First-principles data

Calculations on the (110) surface of Rb2NaCrF6 (Fm-3m) (5.9 Å film) with HSE06 hybrid DFT yield a net magnetization of 0.3 μ_B/atom.

With HSE06 hybrid DFT, we obtain for a (11-20) slab of francium chromium selenide (FrCrSe2) (#166) (3.9 Å film) a net magnetization of 0.8 μ_B/atom.

Calculations on the (0001) surface of NiGeO3 (R-3) (9.1 Å film) with HSE06 hybrid DFT yield a net magnetization of 0.4 μ_B/atom.

Calculations on a thin film exposing the (110) face of Mn-Fe-Pd-Ni compound MnFe2PdNi2 (about 7 Å thick (on the ordered crystal's own axes), with Co for the outermost Mn) with HSE06 hybrid DFT yield a net magnetization of 1.9 μ_B/atom.

Calculations on the (0001) surface of NpI3 (P63/m) (6.8 Å film) with PBEsol+SOC (remark: not the ground state) yield a net magnetization of 0.9 μ_B/atom.

Calculations on a free-standing 2D crystal of MoVSe2Te2 (#6) (1 layer) with DFT-LDA yield a net magnetization of 0.1 μ_B/atom.

With HSE06 hybrid DFT, we obtain for the (11-20) surface of LaMnSbO6 (P312) (7.7 Å film) a net magnetization of 0.3 μ_B/atom.

Calculations on the (100) surface of Hf2WTiO8 (Imm2) (10.0 Å film) with DFT (PBEsol) yield a net magnetization of 0.2 μ_B/atom.

Calculations on the Fe-Bi compound FeBi2 (#140) with r2SCAN meta-GGA yield a net magnetization of 0.9 μ_B/atom.

With DFT (PBEsol), we obtain for Fe6NiPtB8 (C2) a net magnetization of 0.4 μ_B/atom.

Calculations on the (10-11) surface of Co5Ge3 (P63/mcm) (7.4 Å film) with r2SCAN meta-GGA yield a net magnetization of 0.8 μ_B/atom.

Calculations on a (110) slab of vanadium silver oxide (V2AgO6) (#2) (9.9 Å film) with HISS yield a net magnetization of 0.1 μ_B/atom.

With r2SCAN meta-GGA, we obtain for a (110) slab of Mn-Co compound Mn3Co (#225) (7.9 Å film) a net magnetization of 3.3 μ_B/atom.

With EV93, we obtain for a (010) slab of barium silver vanadium sulfide (BaAg2VS4) (#23) (3.5 Å film) a net magnetization of 0.1 μ_B/atom.

Calculations on the Mn-Fe-Co-Ni compound MnFeCo4Ni4 (#25) with HISS (remark: doubtful: the cell isn't fully relaxed) yield a net magnetization of 1.9 μ_B/atom.

With DFT-LDA, we obtain for a (11-20) slab of Ni-Cu-Al compound Ni3CuAl3 (#160) (5.3 Å film) a net magnetization of 0.1 μ_B/atom.

Calculations on a (110) slab of Cr-Ru-Ir-Ga compound CrRuIrGa (#216) (8.4 Å film) with r2SCAN meta-GGA (remark: not the ground state; doubtful) yield a net magnetization of 0.6 μ_B/atom.

With r2SCAN meta-GGA, we obtain for manganese iron germanide (Mn6Fe5Ge) (#65) a net magnetization of 1.7 μ_B/atom.

Calculations on a thin film exposing the (001) face of Mn-Ni compound MnNi2 (about 11 Å thick ({100} on the underlying cubic axes), with Pd for the outermost Mn) with DFT (PBEsol) yield a net magnetization of 0.9 μ_B/atom.

With DFT (PBEsol), we obtain for a (010) film of MgNi5 (about 11 Å thick) a net magnetization of 0.4 μ_B/atom.

Calculations on manganese zirconium selenide (Mn2ZrSe4) (#2) with HSE06 hybrid DFT yield a net magnetization of 1.4 μ_B/atom.

With EV93, we obtain for cesium copper manganese chloride (Cs2CuMnCl6) (#139) a net magnetization of 0.4 μ_B/atom.

Calculations on a free-standing 2D crystal of chromium chloride (CrCl3) with AM05 yield a net magnetization of 0.8 μ_B/atom.

With PBEsol+SOC, we obtain for the Cr-Ir compound Cr5Ir (#123) a net magnetization of 0.1 μ_B/atom.

Calculations on a (110) slab of Ti-Au-Al compound TiAu2Al (#123) (6.5 Å film) with MS0 yield a net magnetization of 0.3 μ_B/atom.

With DFT (PBEsol), we obtain for Fe10CoNi (P-1) (remark: doubtful: it relaxed to a cell whose proportions differ from the given one's by over 8%) a net magnetization of 2.2 μ_B/atom.

Calculations on a free-standing 2D crystal of vanadium chloride (VCl3) (#12) (2 layers) with HSE06+D3(BJ) yield a net magnetization of 0.5 μ_B/atom.

With r2SCAN meta-GGA, we obtain for the Fe-Co-Pt compound Fe5CoPt4 (#47) a net magnetization of 1.9 μ_B/atom.

Calculations on CrAsS4 (#12) with r2SCAN+rVV10 yield a net magnetization of 0.5 μ_B/atom.

With HSE06 hybrid DFT, we obtain for a thin film exposing the (0001) face of Ru-Co compound Ru4Co (about 11 Å thick ({111} on the underlying cubic axes), with Ir for the outermost Ru) a net magnetization of 0.7 μ_B/atom.

Calculations on the (110) Co2Ni2GeSi3 surface (#42) (8.8 Å film) with DFT (PBEsol) yield a net magnetization of 0.0 μ_B/atom.

With rev-vdW-DF2, we obtain for a free-standing 2D crystal of CdCl2-type CoCl2 (3 layers) a net magnetization of 1.0 μ_B/atom.